With DD-PBE0 on HSE06 geometries, we obtain for the Al_C–V_C complex in carbon (Fd-3m) (charge -1, spin 1, about D3d symmetry, nucleus: C with 4 C at 1.54 to 1.55 Å, 2.46 Å from the atom with the most spin, mean of 6 alike) a carbon-13 contact hyperfine coupling of 4.89 MHz, an anisotropic ¹³C HFC A_aniso (A∥ = A_iso + 2A_aniso) of 1.09 MHz and a N↑ − N↓ in the atom's Voronoi cell of 0.015 electrons.
With DD-PBE0 on HSE06 geometries, we obtain for W on Si's site in 3C-SiC (F-43m) (3C polytype, charge 0, spin 1, about Td symmetry, nucleus: C with 4 Si at 1.88 to 1.89 Å, 4.78 Å from the atom with the most spin, mean of 12 alike) a carbon-13 contact hyperfine coupling of 2.92 MHz, an anisotropic ¹³C HFC A_aniso (A∥ = A_iso + 2A_aniso) of 0.28 MHz and a N↑ − N↓ in the atom's Voronoi cell of 0.004 electrons.